Q: What does transition-state theory on HSE06-D3(BJ)//r2SCAN+rVV10 (no better than guessing on published processes) give for the initial uptake of tetrakis(dimethylamido)hafnium after the inhibitor (dimethylamino)trimethylsilane (100 Pa; a full layer wherever it stays) on Si0.5Ge0.5(100)-(2×1), with one H on each dimer atom versus amorphous HfO2 with 6.7 OH per nm² (p_precursor = 10 Pa) (remark: r2SCAN+rVV10 missed its lab check on sticking probabilities; first steps on ideal surfaces, not a film's selectivity; one patch of a glass that a learned potential made; the limits are for a further step that takes 1 s or no time; this approach missed its lab check on selectivity; uptake on H-terminated SiGe may be too low; uptake on HfO2 is rough)?
A: The lower bound on log₁₀ of the uptake rate on H-passivated SiGe relative to that on HfO2 (T = 150 °C) is 2.8, the lower bound on log₁₀ of the uptake rate on H-passivated SiGe relative to that on HfO2 (T = 250 °C) is 3.2, the upper bound on log10 of the uptake rate ratio of H-terminated SiGe to HfO2 at 150 °C is 15.7 and the upper bound on log10 of the uptake rate ratio of H-terminated SiGe to HfO2 at 250 °C is 13.8.